Cs3Fe2O5 (C2) by r²SCAN+U -> volumetric mass density 4.80 g/cm^3, decomposition energy ΔE<sub>d</sub> (compound minus competing phases) 73 meV per atom
Ba2FeWO6 (P4mm) by HSE06 -> E<sub>f</sub> -2.49 eV/atom
TlLuSe2 (P63/mmc) by r2SCAN -> atomic volume 28.3 Å³/atom
Sr2Cd3I10 (C2/m) by HSE06+D3 -> computed direct band gap 3.49 eV, volumetric mass density 5.22 g/cm^3, decomposition energy ΔE<sub>d</sub> (compound minus competing phases) 31 meV per atom
NaLiGa<sub>2</sub>Te<sub>4</sub> (Amm2, no. 38) by HSEsol -> computed band-gap energy 0.48 eV
Mn<sub>2</sub>FeO<sub>6</sub> (P4<sub>2</sub>/mnm, no. 136) by r²SCAN+U -> E<sub>f</sub> -1.61 eV/atom
monoclinic aluminum orthoniobate by r2SCAN -> volumetric mass density 4.33 g/cm^3, decomposition energy ΔE<sub>d</sub> (compound minus competing phases) -27 meV per atom, cohesive energy 6.66 eV/atom
Tl₂HgSnTe₄ (#121) by r2SCAN -> volumetric mass density 7.58 g/cm^3, decomposition energy ΔE<sub>d</sub> (compound minus competing phases) -5 meV per atom, cohesive energy 2.42 eV/atom